the PdS(001)/MgO(100) interface was studied in r2SCAN+rVV10 with HSE06 band edges, where its valence band lineup (film measured from the substrate) equals 1.36 eV and its conduction band lineup (film measured from the substrate) equals -4.45 eV.